DFT results

tetragonal Ga₆Tb [P4/nbm, tetragonal] | r²SCAN | width of hyperbolic range 0.00 eV | mean interband ε2 from 800 to 2500 nm 41
rhombohedral SnAu₆Ba₂Si [R-3m, rhombohedral] | r²SCAN | width of hyperbolic range 0.00 eV | mean interband ε2 from 800 to 2500 nm 38
orthorhombic ZnPtCa₂ [Amm2, orthorhombic] | r²SCAN | width of hyperbolic range 0.00 eV | mean interband ε2 from 800 to 2500 nm 26
orthorhombic Zn₅Pt₃Ba₂ [Ibam, orthorhombic] | r²SCAN | width of hyperbolic range 0.00 eV | mean interband ε2 from 800 to 2500 nm 36
monoclinic CoYLa [P2₁/m, monoclinic] | r²SCAN | width of hyperbolic range 0.00 eV | mean interband ε2 from 800 to 2500 nm 33
LaPd2Ga3 [P6/mmm] | r²SCAN | width of hyperbolic range 0.00 eV | mean interband ε2 from 800 to 2500 nm 17
hexagonal Zn₃IrCa₂ [P6₃/mmc, hexagonal] | r²SCAN | width of hyperbolic range 0.00 eV | mean interband ε2 from 800 to 2500 nm 37
tetragonal Zn₂Rh₅NbY₂ [P4/mbm, tetragonal] | r²SCAN | width of hyperbolic range 0.00 eV | mean interband ε2 from 800 to 2500 nm 44